Computed values

Formula & Space group & Case & Functional & Remark & net spin magnetic moment per cell [μB] & Highest spin magnetic moment among all atomic sites [μB] \\
\hline
Sc3Al2N5 & C2/m & neutral Sc vacancy (site 1 of 2), 30-atom cell & PBE & doubtful & 0.157 & 0.083 \\